{"compound": "tetragonal WCo2Si2", "space_group": "I4/mmm", "method": "r²SCAN", "atomic volume [Å³ per atom]": 12.1}
{"compound": "tetragonal silver lanthanum tungstate (LaAgW2O8)", "space_group": "I-4", "system": "uniaxially strained by +0.5% along [110]", "method": "r²SCAN", "atomic volume [Å³ per atom]": 14.1}
{"compound": "orthorhombic Al5InP6", "space_group": "C222", "system": "(001) biaxial strain, ε = -0.75%", "method": "DFT-LDA", "calculated VBM–CBM gap [eV]": 1.48}
{"compound": "tetragonal Ga3Y", "space_group": "I4/mmm", "method": "HISS", "calculated VBM–CBM gap [eV]": 0.00}
{"compound": "rhombohedral AgMg2O6I", "space_group": "R3", "system": "R3-type order, 25% pairs of dissimilar atoms", "method": "SevenNet-0 (machine-learned potential)", "atomic volume [Å³ per atom]": 11.6}
{"compound": "orthorhombic NiIr3Si2", "space_group": "Ibam", "method": "r2SCAN-L", "calculated VBM–CBM gap [eV]": 0.00}
{"compound": "Cs2LuScS4", "space_group": "R-3m", "method": "r²SCAN", "orientationally averaged effective hole mass (harmonic average) [mₑ]": 0.575, "modulus of rigidity (Hill average) [GPa]": 30.43, "E_VRH [GPa]": 75.57, "C11 [GPa]": 91.17, "C12 [GPa]": 25.61}
{"compound": "Be3Zn3S4Te2", "space_group": "P3m1", "method": "GLLB-SC", "calculated VBM–CBM gap [eV]": 2.28}